Simulation summary

r2SCAN run on amorphous 3:2:1 indium-gallium-zinc oxide, Ga atom (bonded to 5 O; to 4 O without the defect; 3.20 Å from the defect) at an O vacancy (charge +2; the missing O was bonded to 2 In, 1 Ga and 1 Zn; nearest metals In at 2.5 Å, Zn at 2.5 Å, In at 2.6 Å, Ga at 3.1 Å and Ga at 3.1 Å) (remark: such values missed their lab check; a learned potential made the glass) finished: gallium-71 quadrupolar coupling C_Q = -18.5 MHz, η (EFG) = 0.84
optB88-vdW//rev-vdW-DF2 run on reaction HfH(cyclo[CCHCHCHCH])CpCl* → HfH(cyclo[CCHCHCHCH])Cl* + (Cp)* on Hf/N-terminated HfN(100) (remark: this method puts whole depositions too far uphill) finished: ΔE_rxn (species adsorbed separately) = -0.06 eV
r2SCAN run on ordered AlSb0.125As0.875 in #216, barium on the aluminum site, ordered alloy, 16e site, CN = 4 (As), mean bond 2.48 Å finished: Q_Bader(Ba), q = 0 = 1.30 e, Q_Bader(Ba), q = -1 = 1.31 e
HSE06 on r2SCAN geometries run on amorphous 3:1:1 indium-gallium-zinc oxide, O atom (bonded to 1 In and 2 Ga; 2.93 Å from the defect) at interstitial H (charge -1; as a hydroxyl; nearest metals In at 2.7 Å, In at 2.7 Å, In at 2.7 Å, In at 2.8 Å and Ga at 3.1 Å) (remark: such values missed their lab check; a learned potential made the glass; metals trap two of the electrons, and in HSE06 such forms are almost never as stable as charge +1; includes a lasting rearrangement of the glass) finished: ¹⁷O quadrupole coupling C_Q (eQV_zz/h) = 5.26 MHz
r2SCAN run on ordered Ga0.25Al0.75P in #215, cadmium on the aluminum site, ordered alloy finished: nearest-neighbor Cd-P distance (charge state 0) = 2.52 Å, off-center displacement of Cd (charge state 0) = 0.02 Å, nearest-neighbor Cd-P distance (charge state -1) = 2.52 Å, off-center displacement of Cd (charge state -1) = 0.01 Å
RPBE//rev-vdW-DF2 run on net deposition reaction Mo(C6H6)2 (g) + 8 SiHCl3 (g) -> MoSi2 (s) + 2 C6H6 (g) + 6 SiCl4 (g) + 4 H2 (g) (remark: this method missed its lab check, putting depositions too far uphill) finished: ΔE_elec of reaction = -2.60 eV, thermodynamic driving force as ΔG of reaction at 200 °C, each gas at 1 bar = -3.89 eV, thermodynamic driving force as ΔG of reaction at 300 °C, each gas at 1 bar = -4.13 eV, thermodynamic driving force as ΔG of reaction at 400 °C, each gas at 1 bar = -4.37 eV
HSE06 run on cubic Y2O3, calcium–hafnium defect pair (Ca_Y–Hf_Y), charge +1, spin 1/2, on the Y site with 6 O at a mean 2.28 Å and the Y site with 6 O at a mean 2.28 Å, about C1 symmetry, nucleus: O with 3 Y at 2.30 to 2.53 Å and 1 Ca at 2.51 Å, with the most spin finished: isotropic ¹⁷O hyperfine constant A_iso = -36.0 MHz, electron–nuclear dipolar coupling constant T for ¹⁷O (A∥ = A_iso + 2T) = -116 MHz, ¹⁷O nuclear quadrupole coupling e²Qq/h = -15.0 MHz, quadrupole asymmetry parameter = 0.06, net unpaired spin inside the atomic Voronoi polyhedron = 0.797 electrons, s-orbital spin population in the atom's PAW sphere = 0.010 electrons
ωB97M-V//ωB97X-D3(BJ) run on gaseous Mo(CO)5(NMe3), name: pentacarbonyl(trimethylamine)molybdenum (remark: not checked against measurements; far from the other functionals) finished: adiabatic ionization energy (AIE) = 7.03 eV
r2SCAN run on amorphous In-Ga-Zn oxide (In:Ga:Zn = 2:3:1), O atom (bonded to 1 In and 2 Ga; 3.04 Å from the defect) at interstitial H (charge -1; as a hydroxyl; nearest metals Ga at 2.6 Å, Ga at 2.6 Å, Ga at 2.8 Å, Ga at 3.4 Å and Zn at 3.4 Å) (remark: such values missed their lab check; a learned potential made the glass; it may ionize in a larger cell; metals trap two of the electrons, and in HSE06 such forms are almost never as stable as charge +1) finished: ¹⁷O quadrupole coupling C_Q (eQV_zz/h) = 4.98 MHz, η (EFG) = 0.89
HSE06 on r2SCAN geometries run on amorphous ternary oxide containing gallium and zinc in a mole ratio of 5 to 1, Ga atom (bonded to 4 O; 2.57 Å from the defect) at interstitial H (charge -1; as a hydroxyl; nearest metals Ga at 2.3 Å, Ga at 2.6 Å, Ga at 2.7 Å, Zn at 3.0 Å and Ga at 3.2 Å) (remark: such values missed their lab check; a learned potential made the glass; metals trap two of the electrons; includes a lasting rearrangement of the glass) finished: gallium-71 quadrupolar coupling C_Q = 24.8 MHz
PBEsol run on lone In adatom at a step of Cu(100) whose edge runs along a close-packed row (remark: the same calculation in r2SCAN+rVV10 missed its lab check on barriers) finished: terrace hopping barrier, upper terrace = 0.271 eV, diffusion barrier for hopping along the lower step edge = 0.179 eV, step-edge crossing barrier for a downward hop, referenced to the adatom at the upper edge = 0.445 eV, Schwoebel barrier for hopping over the step edge (descent saddle less terrace saddle) = 0.223 eV, push-out barrier for step descent, from the upper edge = 0.580 eV, additional step-edge barrier for exchange descent, taken as descent saddle energy minus terrace saddle energy = 0.357 eV
HSE06 ΔSCF on r2SCAN geometries run on cuprite Cu2O, sodium–zinc defect pair (Na_Cu–Zn_Cu), charge -1, atom: Zn with 2 O at 2.05 Å and 4 Cu at 2.44 to 2.62 Å, part of the defect (remark: such values missed their lab check, which had only other elements) finished: Zn 2p core-level binding energy shift relative to substitutional Zn on the Cu site in charge state +1 = -2.87 eV
optB88-vdW//rev-vdW-DF2 run on F* on O-precovered, Si-terminated tetragonal WSi2(112) (12.1 O/nm²), simulation cell of 1.24 nm² in the surface plane (remark: the same calculation in rev-vdW-DF2 missed its lab check on clean surfaces; the surface itself rearranges; the layer rearranges into a higher form than its reference, and a lower one may exist; may include a further rebuilding of the surface) finished: adsorption energy E_ads (negative = bound) = -5.62 eV, ΔΔE_ads vs. clean surface (positive = weaker binding) = 0.02 eV
CCSD(T)//ωB97X-D3(BJ) run on reaction AuCl(PF3)(g) + e⁻ → AuCl(g) + PF3⁺(g) + 2e⁻ (remark: not checked against measurements) finished: thermochemical reaction threshold ΔE(0 K) = 13.71 eV
HSE06 band edges on the r2SCAN+rVV10 line-up run on a shorted capacitor of polar (Pca21) HfO2 (001) between Re(0001) electrodes, 8 cation planes thick, hcp Re strained to fit the film, abrupt single-domain model, polarization counted from cubic fluorite (remark: this method missed its lab check; the electrode is strained by up to 5.3%) finished: φ_Bn at the interface where P points from the electrode into the film = 1.89 eV, E_C − E_F at the interface that the polarisation points towards = 3.24 eV, Schottky barrier for holes Φ_Bp (P away from the contact) = 4.32 eV, hole injection barrier at the electrode to which the polarization points = 2.97 eV
r2SCAN run on amorphous ternary oxide containing indium and zinc in a mole ratio of 1 to 3, O atom (bonded to 1 In and 3 Zn; 3.08 Å from the defect) at an O vacancy (charge 0; the missing O was bonded to 1 In and 3 Zn; nearest metals Zn at 1.5 Å, Zn at 1.5 Å, In at 2.1 Å, Zn at 2.5 Å and Zn at 3.0 Å) (remark: not checked against measurements; a learned potential made the glass; it may ionize in a larger cell; with the core hole its sign may differ) finished: O 1s XPS binding energy shift (initial-state approximation) referenced to the mean of all O sites in the defect-free film = -0.08 eV, ΔE_B(O 1s, initial state) with respect to the same site in the defect-free cell = -0.06 eV
optB88-vdW on rev-vdW-DF2 geometries run on bare W(110) surface, ordered monolayer of the phosphonic acid C11H26NO3P (R-PO(OH)2 → RPO3H* + ½ H2, R = 11-aminoundecyl), coverage 4.04 molecules nm⁻², 2 per surface cell (remark: this kind of calculation missed its lab check; such changes were mostly too negative; noisy by about 0.05 eV; its size may be too small, as electrons can leak through the layer) finished: Φ_coated − Φ_uncoated = -3.55 eV
rev-vdW-DF2 with HSE06 band edges run on stibnite Sb2S3 in #62, ruthenium in an interstitial position, Δμ_i = 0 for all elements, relative to the elemental phases (remark: a lower state may be missing; not checked against measurements) finished: E_form (E_F at midgap) = 0.93 eV, energetically most favorable charge state, Fermi level halfway between VBM and CBM = 2 e
LDA on rescaled PBEsol geometries run on Rh(210) surface in #225, stepped surface with (110) terraces, unreconstructed (remark: not checked against measurements) finished: work function Φ = 5.0 eV; vs measured: Rh (fcc, Fm-3m): work function = 4.8 eV (photoelectric)
r2SCAN run on GaAs in F-43m, Al on Ga's site at the As core of the 90° Shockley partial, Burgers vector 1/6⟨112⟩, line along ⟨110⟩, glide plane (111), core structure: glide set, with the double-period reconstruction, one defect per 16.0 Å of line finished: nearest-neighbour distance of Al in the bulk, charge state 0 = 2.45 Å, Löwdin charge of Al in the bulk, charge state 0 = 0.36 e, ΔV_rel (bulk, q = 0) = 0.3 Å3
r2SCAN molecular dynamics run on clean Al(100) surface after addition of 12.6 Cl/nm², recoil ejection of AlCl from the surface, kick along the outward normal to the group fragment of 1 Al and 1 Cl as a whole with ligands that it shared with its neighbours, which has 4 Al-Al and 1 Cl-Al bonds to the surface and whose Al lies 3.74 Å below the highest atom, 1.27 nm² cell at 0 K, one trajectory after a recoil of 5.922 eV finished: kinetic energy of the fragment of 1 Al and 1 Cl along the normal (at 113.7 fs) = 1.79 eV, kinetic energy of the fragment of 1 Al and 1 Cl along the normal (at 135.8 fs) = 1.42 eV, kinetic energy of the fragment of 1 Al and 1 Cl along the normal (at 161.96 fs) = 0.93 eV, kinetic energy of the fragment of 1 Al and 1 Cl along the normal (at 200.39 fs) = 0.44 eV, kinetic energy of the fragment of 1 Al and 1 Cl along the normal (at 247.09 fs) = 0.29 eV
r2SCAN run on AlAs, gallium diffusing interstitially, path: the lowest for long-range travel, charge +1 (remark: not checked against measurements) finished: diffusion energy barrier = 1.36 eV, ΔV_m (> 0 if the migration barrier rises under compression) = 8.5 Å3, minimum ∂E_m/∂ε_biax over orientations, (001) plane, tensile strain positive = -50 meV/%, dE_m/dε for in-plane biaxial strain, (001) plane (ε > 0 in tension, max. over orientations) = -26 meV/%, min. dE_m/dε over orientations (uniaxial stress ∥ [110], tensile ε > 0) = -91 meV/%, max. dE_m/dε over orientations (uniaxial stress ∥ [110], tensile ε > 0) = 42 meV/%
HSE06-D3(BJ)//r2SCAN+rVV10 run on hydroxylated monoclinic HfO2(-111), with 2.3 terminal OH and 2.3 bridging OH per nm², etch step *Hf + *OH + HF(g) + HF(g) → *Hf-F + HF(g) + H2O(g) (HF turning OH into H2O, with a second HF as the proton's relay), 1.31 nm² cell (remark: not checked against measurements) finished: reaction energy from the separated reactants to the separated products = -0.17 eV, ΔE_rxn (separated reactants → separated products, most favourable site found) = -0.52 eV, energy of reaction from the isolated reactants to the adsorbed products, without desorption = -2.45 eV
PBE0-D3(BJ)/SMD//B3LYP-D4 run on the aqueous cleavage of the Ge-Ge bond of GeH3-GeH3 (a cluster model of germanium) by HF2⁻ with NH4⁺, 3 further explicit waters, etchant at 1 mol/L, its parts already together, an alternative to the lowest path found, direct path with no adduct (remark: this method missed its lab check; rough, as a constrained structure stands in for a saddle; ωB97M-V's barriers for Ge and SiGe are far above those from measured etch rates) finished: Gibbs free energy barrier at 25 °C (largest rise from the reactants or any preceding minimum) = 152.9 kJ mol⁻¹
rev-vdW-DF2 run on adsorbed Si2H6 on Ru(0001) bearing 1.3 preadsorbed 1,1,1,5,5,5-hexafluoroacetylacetonate (hfac) groups per nm², 1.59 nm² cell, hfac: hexafluoroacetylacetonate (remark: an adsorbed state may be short-lived; only a state on top of the layer, and a chemisorbed one may have been missed; it may split as it lands) finished: d_max(Si-H) within the adsorbate = 1.50 Å, intra-adsorbate Si–Si bond length = 2.35 Å
rev-vdW-DF2 on r2SCAN+rVV10 geometries run on amorphous HfSiO4, reaction Hf-O + H2S → Hf-SH + H-O of one molecule with one Hf-O bond, at one 2.06 Å bond picked as typical, with the attacked Hf bonded to 6 O, and the leaving O to 3 Hf at angles of 111° and 115° to the bond (remark: the same calculation in r2SCAN+rVV10 missed its lab check on reaction energies; a learned potential made the glass; other bonds change too; the search is unsure in glasses with a metal; the attacked bond doesn't fully break) finished: E(product) − E(empty glass) − E(free molecule) = 1.05 eV
r2SCAN+rVV10 run on hydroxylated anatase TiO2(001) surface (4.7 terminal OH/nm²), O atom (in C11H18OTi; bonded to C and Ti) of the adsorbed product of the step O-H* + O-Ti(C5Me5)(OMe)2* → (O)2Ti(C5Me5)(OMe)* + MeOH (earlier: Ti(C5Me5)(OMe)3 binds at O-H and loses OMe as MeOH), surface coverage 0.78 nm⁻² (remark: the real surface's full reconstruction is left out; the product may have lower forms) finished: oxygen–carbon bond length = 1.39 Å, oxygen–titanium bond length = 1.77 Å, vertical distance above the highest heavy atom of the adsorbate-free surface = 1.1 Å
r2SCAN run on amorphous 1:2:1 indium-gallium-zinc oxide, O atom (of a hydroxyl; neighbours Ga at 1.88 Å (which has 4 O), In at 2.11 Å (4 O); H at 1.005 Å; 1.0 Å from the defect) at interstitial H (charge +1; as a hydroxyl; nearest metals Ga at 2.4 Å, Ga at 2.5 Å, In at 2.6 Å, Ga at 2.7 Å and In at 3.0 Å) (remark: not checked against measurements; a learned potential made the glass; without the cell's charged background, about 0.2 eV higher per unit of positive charge; with the core hole its sign may differ) finished: O 1s XPS binding energy shift (initial-state approximation) referenced to the mean of all O sites in the defect-free film = 0.97 eV, ΔE_B(O 1s, initial state) with respect to the same site in the defect-free cell = 1.19 eV
r2SCAN+rVV10 run on a-SiO2 surface at a coverage of 4.1 OH/nm², band of the bend of OH bonded to Si (mixed with the antisymmetric Si-O stretch of OH bonded to Si; the 2nd highest in wavenumber of 3 such; one mode per cell) at the reacting site after the step (O)2Hf(NEtMe)2* + H2O → (O)2Hf(NEtMe)(OH)* + HNEtMe (earlier: Hf(NEtMe)4 binds at O-H and loses NEtMe as HNEtMe, then the grafted group loses NEtMe as HNEtMe to another O-H), lateral cell size 1.5 nm² (remark: such values missed their lab check in r2SCAN+rVV10; one small patch, and a learned potential made the glass; the product may have lower forms) finished: harmonic normal-mode frequency = 943 cm⁻¹, vibrational wavenumber in the harmonic approximation with hydrogen exchanged for deuterium = 746 cm⁻¹
ωB97M-V//ωB97X-D3(BJ) run on gaseous IrCp(CO)(NCMe), name: (acetonitrile)(carbonyl)(cyclopentadienyl)iridium (remark: not checked against measurements) finished: vertical ionization energy = 7.44 eV, adiabatic ionization energy (rearranged cation) = 6.10 eV, VDE of the anion = 2.22 eV
DD-RSH-CAM run on Al7BN8 in #8, palladium in an interstitial position, ordered alloy (remark: a lower state may be missing; less sure for a partly filled d or f shell; this method missed its lab check) finished: ε(4+/2+) − E_v = 0.60 eV, E_c − ε(4+/2+) = 5.30 eV, ε(2+/+) − E_v = 1.18 eV, E_c − ε(2+/+) = 4.72 eV, ε(+/0) − E_v = 2.09 eV, donor ionization energy (+/0) = 3.80 eV
r2SCAN-D4//ωB97X-D3(BJ) run on gas-phase abstraction pathway from Ga(CH3)3 + NH2 to Ga(CH2)(CH3)2 + NH3 finished: Δ_rH(298 K) = -32.4 kJ mol⁻¹